Simulation summary

crystal & space group & theory & N(E) within ~0.2 eV of E_F [states/eV per atom] \\
\hline
Cu2Rh4Sc2B & I4/mmm & r2SCAN+SOC & 0.255 \\